First-principles data

| compound | space group | system | theory | remark | result |
|---|---|---|---|---|---|
| monoclinic ordered Ga₀.₈Al₀.₂As₀.₂Sb₀.₈ | Cm | - | TM | - | harmonic mean of the directional hole effective masses 0.081 m₀ |
| NbRuCoNi | Pmmm | neutral Nb vacancy, 32-atom cell | PBEsol | - | mean outward displacement of first-shell atoms from the defect site -0.072 Å; max. displacement of host atoms 0.119 Å |
| tetragonal Mg₂Rh₅AlB₂ | P4/mbm | - | r2SCAN | - | density of states N(E) averaged over approximately EF ± 0.4 eV 0.262 states/eV per atom |
| K3BiO4 | P-1 | neutral O interstitial, 32-atom cell, from the pure elements | SevenNet-l3i5 (machine-learned potential) | - | ΔEf 0.5 eV |
| trigonal Mg₃Hg₂ZnTe₆ | P3m1 | neutral magnesium monovacancy (VMg) (site 3 of 3), supercell size: 36 atoms | EV93 | doubtful: the moment doesn't fit the electron count, so bands are partly filled on this k-mesh | total spin moment per cell 1.608 μ_B; maximum local spin moment 0.215 μ_B |
| trigonal Cs₂LaLuS₄ | P3̄m1 | neutral interstitial hydrogen (Hᵢ), pure-element reservoirs, 32-atom supercell | r²SCAN+rVV10 | - | ΔEf 1.8 eV |
| MgI2 | P3m1 | sheet, 4 layers | GW (G₀W₀@r²SCAN) | - | theoretical E_gap 5.8 eV |
| α-dimagnesium tricarbide | - | silver incorporated on the magnesium sublattice (AgMg), 1 out of 16 | optB88-vdW | doubtful: the moment doesn't fit the electron count, so bands are partly filled on this k-mesh | total spin moment per cell 0.744 μ_B; maximum local spin moment 0.064 μ_B |
| cubic V₄AgTe₈ (0 0 1) | F4̄3m | 10.9 Å thick layer | MACE-MPA-0 (machine-learned potential) | - | surface energy 0.2 J m-2 |
| trigonal CaGeSeO₆ (112̄0) | P312 | 9.8 Å thick layer | MS0 | - | theoretical Eg^dir 2.873 eV |
| PtAu15 | P-6m2 | - | HSE06 | - | density of states N(E) averaged over approximately EF ± 0.4 eV 0.269 states/eV per atom |
| tetragonal Pt₈Al | I4/mmm | - | r2SCAN | - | density of states N(E) averaged over approximately EF ± 0.2 eV 0.855 states/eV per atom |